First-principles data

Task: estimate the rev-vdW-DF2 result for cyclic C(O)CCH2CHCHCCHCH adsorbed on the Rh(100) surface.
Answer: net Bader charge on the adsorbate -0.82 e, work function change on adsorption (one adsorbate per 1.16 nm²) -0.84 eV and highest harmonic wavenumber of the adsorbate 3075 cm-1

Q: What does rev-vdW-DF2 give for NH2 adsorbed on Ru(0001) precovered with 3.1 Me-amd per nm² (1.59 nm² cell, Me-amd: N,N'-dimethylacetamidinate)?
A: The net Bader charge on the adsorbate is -0.39 e, the work function change on adsorption is 0.01 eV and the highest harmonic wavenumber of the adsorbate is 3402 cm-1.

Task: estimate the rev-vdW-DF2 result for Ir(cod)Cp adsorbed on Ir(111) precovered with 5.6 CO per nm² (1.61 nm² cell, cod: 1,5-cyclooctadiene).
Answer: net Bader charge on the adsorbate 0.48 e, work function change on adsorption -1.35 eV and highest harmonic wavenumber of the adsorbate 3156 cm-1